Computed values

1. AuGe2 (Fm-3m): DFT (LDA) density of states within about 0.2 eV of the Fermi level 0.503 states/eV per atom, mean Fermi velocity 8.992 10⁵ m/s
2. Ru5Ni (Pmn21), (100) surface, 8.1 Å film: rVV10 density of states within about 0.2 eV of the Fermi level 1.554 states/eV per atom
3. Au (Fm-3m), (001) surface, 10.2 Å film: DFT-PBE density of states within about 0.2 eV of the Fermi level 0.227 states/eV per atom
4. NiSi, (001) slab, about 9 Å thick: DFT (r2SCAN) density of states within about 0.2 eV of the Fermi level 0.302 states/eV per atom
5. MoAl₅ (10-10) surface (P6₃22), 8.5 Å film: DFT (LDA) density of states within about 0.2 eV of the Fermi level 0.510 states/eV per atom
6. FeB-type TiSi (Pnma), (010) surface, 5.5 Å film: DFT-PBE density of states within about 0.2 eV of the Fermi level 0.608 states/eV per atom
7. NiCu2 (Immm): DFT-PBE (remark: doubtful) density of states within about 0.2 eV of the Fermi level 0.560 states/eV per atom
8. TiNbO₄ (100) surface (Cmmm), 6.6 Å film: DFT-PBEsol density of states within about 0.2 eV of the Fermi level 0.451 states/eV per atom